Calculated properties

Task: estimate the PBEsol at r²SCAN's lattice result for an interstitial fluorine atom complexed with calcium replacing gallium in alpha-GaN (charge -1, C1 symmetry, local vibrational mode: the 3rd highest of 9, mostly of atoms other than the defect's F) (remark: may lie within the host's longitudinal optical band).
Answer: harmonic vibrational wavenumber 802 1/cm

Q: What does DFT-r2SCAN give for a Ga atom (bonded to 4 O; 3.70 Å from the defect) at an O vacancy holding two H (charge +2; as one H on metal and a hydroxyl; the missing O was bonded to 2 In and 2 Ga; nearest metals Ga at 1.8 Å, In at 2.4 Å, Ga at 2.4 Å, In at 2.4 Å and Ga at 3.4 Å) in amorphous InGaO_x (In/Ga = 3/1) (remark: not checked against measurements; a learned potential made the glass; without the cell's charged background, about 0.2 eV higher per unit of positive charge; with the core hole its sign may differ)?
A: The initial-state Ga 1s core-level binding energy shift relative to the Ga average in the defect-free film is -0.41 eV and the change in the atom's initial-state Ga 1s binding energy on introducing the defect is -0.11 eV.

Task: estimate the ωB97M-V/SMD//B3LYP-D4 result for TS2 for aqueous Si–Ge hydrolysis of Si(OH)2F-GeH3 (SiGe cluster model) by H2O (3 further explicit waters, in pure water, associative path; at this point: Si-Ge breaks).
Answer: Wiberg index of the scissile Si–Ge bond to the leaving group 0.25, net atomic charge of the silicon centre from intrinsic atomic orbitals 1.91 e and IAO charge on the leaving Ge -0.35 e

Task: estimate the RPBE//r²SCAN+rVV10 result for the ligand transfer F* + SnCl4 → Cl* + SnFCl3, which hands Cl to a top Zn atom (originally bonded to 5 F) on ZnF2(110) slab (periodic surface cell, 1.65 nm² in area) (remark: not checked against measurements; the product has a lower form).
Answer: ΔE_r from isolated reactants to desorbed products 0.68 eV and E_des of the gaseous product 0.15 eV

Q: What does r²SCAN+rVV10 give for the ligand transfer F* + Hacac → acac* + HF, which hands acac to a top Sr atom (originally bonded to 7 F) on SrF2(111) slab (periodic surface cell, 1.29 nm² in area) (remark: not checked against measurements)?
A: The pre-reaction adsorption energy, negative for a bound state is -0.90 eV, the ΔE_r from isolated reactants to desorbed products is 0.40 eV, the energy of reaction from the isolated reactants to the adsorbed products, without desorption is -0.08 eV and the E_des of the gaseous product is 0.49 eV.

Q: What does rev-vdW-DF2 give for CH2 adsorbed on Ir(111) precovered with 2.9 CH2CHCH2 per nm² (1.03 nm² cell) (remark: this method missed its lab check on clean surfaces; an adsorbed state may be short-lived)?
A: The coverage-induced change in adsorption energy from the clean surface (positive if weaker) is 0.04 eV.

Task: estimate the DFT-r2SCAN result for a Ga atom (bonded to 5 O; 2.54 Å from the defect) at an O vacancy (charge +2; the missing O was bonded to 2 In and 1 Ga; nearest metals Ga at 2.2 Å, In at 2.5 Å, Ga at 2.5 Å, In at 2.9 Å and In at 3.5 Å) in amorphous InGaO_x (In/Ga = 1/2) (remark: not checked against measurements; a learned potential made the glass; without the cell's charged background, about 0.2 eV higher per unit of positive charge; with the core hole its sign may differ).
Answer: initial-state Ga 1s core-level binding energy shift relative to the Ga average in the defect-free film -0.30 eV and change in the atom's initial-state Ga 1s binding energy on introducing the defect -0.09 eV

Task: estimate the rev-vdW-DF2 result for the band of the O-H stretch of hydrogen-bonded OH bonded to Hf and Si (one mode per cell) at the reacting site before the step O-HfCl3* + HCOOH → O-HfCl2(O2CH)* + HCl (earlier: HfCl4 binds at O-H and loses Cl as HCl) on α-cristobalite SiO2(101) with 4.9 single silanols per nm² (1.6 nm² cell).
Answer: average bond length for the stretching mode 0.990 Å

Task: estimate the DFT-HSE06 result for selenium replacing oxygen in paratellurite (O2Te) (remark: not converged with the cell's size; the host's gap may be too narrow).
Answer: (4+/2+) level relative to the valence band maximum 1.20 eV and (4+/2+) level's depth below the conduction band minimum 2.99 eV

Task: estimate the HSE06 on r²SCAN geometries result for an O atom (bonded to 1 In, 2 Ga and 1 Zn at 1.83 to 2.11 Å) in amorphous In-Ga-Zn oxide (In:Ga:Zn = 1:4:1) (defect-free, quenched sample 7) (remark: such values missed their lab check; a learned potential made the glass).
Answer: ¹⁷O quadrupolar coupling constant C_Q -2.80 MHz

Q: What does rev-vdW-DF2 give for CH3N(CH2)CHC(CH2)O* → CH3N(CH)CHC(CH2)O* + H* on the Ni/Si-terminated NiSi(010) surface (lattice parameters b < a < c)?
A: The C–H distance in the transition state, breaking bond is 1.61 Å, the ν_imag of the transition state (magnitude, slab frozen) is 898 1/cm, the q_Bader(ads) at the TS is -2.18 e and the ZPE correction to the forward barrier is -0.20 eV.

Q: What does B2GP-PLYP-D3(BJ)//ωB97X-D3(BJ) give for the gas-phase dissociative ionization e⁻ + PtHMe(cod) → PtMe(cod) + H⁺ + 2 e⁻ (cod: 1,5-cyclooctadiene) (remark: not checked against measurements)?
A: The reaction threshold energy from thermochemistry at 0 K is 17.03 eV.